DFT results

Within DFT-PBE, Ge3Si3N8 in Cc (biaxially strained by -1% in the (100) plane) is found to have an energy relative to the unstrained structure of 2.737 meV atom⁻¹ and a mean in-plane normal stress in the tension-positive convention of -3.777 GPa.